Simulation summary

[DFT-PBEsol] BaHCl2 (space group P2/m, No. 10): shear modulus (VRH average) = 12.49 GPa, E_Hill = 33.34 GPa, highest zone-center phonon frequency of the computed cell = 4135 cm⁻¹, Poisson's ratio from the Hill-averaged bulk and shear moduli = 0.335, v_L (polycrystal) = 3.716 km s⁻¹, shear sound speed (polycrystalline) = 1.853 km s⁻¹
[PET-MAD-S 1.6 (machine-learned potential)] Cd2Mg2STe3 (space group P3m1, No. 156): shear modulus (VRH average) = 13.19 GPa, E_Hill = 35.69 GPa, elastic stiffness c11 = 59.01 GPa, elastic stiffness c12 = 31.78 GPa, elastic stiffness c13 = 28.04 GPa, elastic stiffness c33 = 69.38 GPa
[PET-MAD-S 1.6 (machine-learned potential)] SnSi4GeC4 (space group Cm): shear modulus (VRH average) = 120.2 GPa, E_Hill = 289.6 GPa, highest zone-center phonon frequency of the computed cell = 822.1 cm⁻¹, SnSi4Ge5–SnSi4C5 mixing energy (Imm2 endmembers as reference) = 205.8 meV/atom, Poisson's ratio from the Hill-averaged bulk and shear moduli = 0.205, theoretical Vickers hardness (H_v, empirical model) = 18.15 GPa
[PET-OMAD-S (machine-learned potential)] Ti2Zr3WC3 (space group P3m1, No. 156): shear modulus (VRH average) = 56.89 GPa, E_Hill = 150.3 GPa, elastic stiffness c11 = 282.9 GPa, elastic stiffness c12 = 72.39 GPa, elastic stiffness c13 = 69.73 GPa, elastic stiffness c33 = 268.2 GPa
[PET-MAD-S 1.6 (machine-learned potential)] TiV5 (space group P-3m1, No. 164): shear modulus (VRH average) = 15.11 GPa, E_Hill = 43.56 GPa, elastic stiffness c11 = 140.2 GPa, elastic stiffness c12 = 121.2 GPa, elastic stiffness c13 = 110.2 GPa, elastic stiffness c33 = 153.7 GPa
[MACE-MPA-0 (machine-learned potential)] SnPbSe4O12 (space group P-1): shear modulus (VRH average) = 11.41 GPa, E_Hill = 29.56 GPa, highest zone-center phonon frequency of the computed cell = 776.0 cm⁻¹, SnSe2O6–PbSe2O6 mixing energy (P21/c endmembers as reference) = -1.566 meV/atom, Poisson's ratio from the Hill-averaged bulk and shear moduli = 0.295, v_L (polycrystal) = 2.939 km s⁻¹
[MACE-MPA-0 (machine-learned potential)] Ba2Sr2CuPdO4Se2 (space group I-4m2, No. 119): shear modulus (VRH average) = 26.04 GPa, E_Hill = 67.26 GPa, highest zone-center phonon frequency of the computed cell = 510.0 cm⁻¹, Poisson's ratio from the Hill-averaged bulk and shear moduli = 0.291, v_L (polycrystal) = 3.900 km s⁻¹, shear sound speed (polycrystalline) = 2.117 km s⁻¹
[DFT-r2SCAN] Mn4Fe2AlPb (space group I4/mmm, No. 139) (remark: doubtful): shear modulus (VRH average) = 53.08 GPa, E_Hill = 132.0 GPa, highest zone-center phonon frequency of the computed cell = 291.2 cm⁻¹, Poisson's ratio from the Hill-averaged bulk and shear moduli = 0.243, v_L (polycrystal) = 4.484 km s⁻¹, shear sound speed (polycrystalline) = 2.612 km s⁻¹
[PET-OMat-S (machine-learned potential)] Hf2RuZn (space group P4/mmm): shear modulus (VRH average) = 57.56 GPa, E_Hill = 152.1 GPa, elastic stiffness c11 = 222.0 GPa, elastic stiffness c12 = 102.9 GPa, elastic stiffness c13 = 113.0 GPa, elastic stiffness c33 = 179.2 GPa
[PET-OMAD-S (machine-learned potential)] magnesium boronitride (space group P4/mmm, No. 123): shear modulus (VRH average) = 61.53 GPa, E_Hill = 157.9 GPa, elastic stiffness c11 = 263.0 GPa, elastic stiffness c12 = 32.10 GPa, elastic stiffness c13 = 59.55 GPa, elastic stiffness c33 = 264.9 GPa
[DFT-PBEsol] WHfTiO6 (space group P1, No. 1): shear modulus (VRH average) = 7.39 GPa, E_Hill = 20.67 GPa, highest zone-center phonon frequency of the computed cell = 974.4 cm⁻¹, WTi2O6–WHf2O6 mixing energy (C2 endmembers as reference) = 10.65 meV/atom, Poisson's ratio from the Hill-averaged bulk and shear moduli = 0.398, v_L (polycrystal) = 3.136 km s⁻¹
[DFT-PBEsol] CrAl4 (space group Im-3m, No. 229): shear modulus (VRH average) = 69.31 GPa, E_Hill = 166.7 GPa, elastic stiffness c11 = 201.7 GPa, elastic stiffness c12 = 39.42 GPa, elastic stiffness c44 = 62.37 GPa, highest zone-center phonon frequency of the computed cell = 423.4 cm⁻¹
[PET-MAD-S 1.6 (machine-learned potential)] RbHgBiF6 (space group P312, No. 149): shear modulus (VRH average) = 6.43 GPa, E_Hill = 17.69 GPa, elastic stiffness c11 = 47.40 GPa, elastic stiffness c12 = 36.77 GPa, elastic stiffness c13 = 16.72 GPa, elastic stiffness c33 = 19.01 GPa
[PET-OMat-S (machine-learned potential)] ordered Rb0.5Cs2.5P (space group P3m1, No. 156): shear modulus (VRH average) = 2.55 GPa, E_Hill = 7.05 GPa, elastic stiffness c11 = 12.55 GPa, elastic stiffness c12 = 10.98 GPa, elastic stiffness c13 = 4.36 GPa, elastic stiffness c33 = 25.49 GPa
[PET-MAD-S 1.6 (machine-learned potential)] Zn6S2Te3Se (space group Cm, No. 8): shear modulus (VRH average) = 27.70 GPa, E_Hill = 71.36 GPa, Poisson's ratio from the Hill-averaged bulk and shear moduli = 0.288, v_L (polycrystal) = 4.235 km s⁻¹, shear sound speed (polycrystalline) = 2.310 km s⁻¹, Debye characteristic temperature from elastic data = 264.2 K
[DFT-PBEsol] potassium metaarsenate (space group R-3, No. 148): shear modulus (VRH average) = 46.79 GPa, E_Hill = 117.8 GPa, elastic stiffness c11 = 210.0 GPa, elastic stiffness c12 = 81.97 GPa, elastic stiffness c13 = 26.23 GPa